First-principles data

Formula & Case & Functional & Remark & Result \\
\hline
elementary step MoOBr₄* + * → MoBr₄* + O* on Mo₅Si₃(110) with Si termination & - & harmonic transition-state theory on rev-vdW-DF2 & this method missed its lab check on barriers; the barrier may be far too high, as the path may not begin at the reactant's lowest pose & log10 of the forward rate constant in s⁻¹ at 200 °C 4.3; log10 of the forward rate constant in s⁻¹ at 300 °C 5.8; log10 of the forward rate constant in s⁻¹ at 400 °C 6.9; common logarithm of the rate constant of the back reaction in s⁻¹ per site, at 300 °C and unit coverages 2.6; log10 of the reaction probability per gas-surface collision at 300 °C 0.0 \\
loss of one Cl atom from adsorbed MoOCl₃ to the Mo(110) surface, leaving MoOCl₂* and Cl*, at an aluminum precoverage of 14.3 atoms per nm² & periodic surface cell of 1.12 square nanometres & harmonic transition-state theory on r2SCAN+rVV10//rev-vdW-DF2 & the same calculation in rev-vdW-DF2 missed its lab check on clean surfaces' barriers; it may split as it lands; may be too fast, as any rise to the separated fragments isn't counted & log10 of the forward rate constant in s⁻¹ at 200 °C 13.0; log10 of the forward rate constant in s⁻¹ at 300 °C 13.0; log10 of the forward rate constant in s⁻¹ at 400 °C 13.0 \\
the reaction cyclo[C(CH3)(SiCl2)CHCHCHCH]* → (MeCp)* + SiCl2* on Sc/Si-terminated ScSi(010) (axes c < a < b) & - & harmonic transition-state theory on rev-vdW-DF2 & this method missed its lab check on barriers; the path may rise further; the barrier may be far too high, as the path may not begin at the reactant's lowest pose; only an estimate, as no saddle converged; further bonds break past the saddle & log10 of the forward rate constant in s⁻¹ at 200 °C 9.8; log10 of the forward rate constant in s⁻¹ at 300 °C 10.4; log10 of the forward rate constant in s⁻¹ at 400 °C 10.7; common logarithm of the rate constant of the back reaction in s⁻¹ per site, at 300 °C and unit coverages -4.0 \\
reaction Ti(CH3)2Cp2* + H* → Ti(CH3)2(Cp)* + CpH* on Si-terminated C54-TiSi2(111) precovered with 13.2 H per nm² & periodic surface cell of 1.82 square nanometres & harmonic transition-state theory on r2SCAN+rVV10//rev-vdW-DF2 & the same calculation in rev-vdW-DF2 missed its lab check on clean surfaces' barriers; the surface itself rearranges; the layer rearranges into a lower form than its reference; the layer has a lower arrangement that the search missed; the search may have missed a lower arrangement of the layer; may include a further rebuilding of the surface; only an estimate, as no saddle converged; may be too fast, as any rise to the separated fragments isn't counted & log10 k_fwd (s⁻¹ per site, unit coverages) at 200 °C -4.7; log10 k_fwd (s⁻¹ per site, unit coverages) at 300 °C -1.5; log10 k_fwd (s⁻¹ per site, unit coverages) at 400 °C 0.8 \\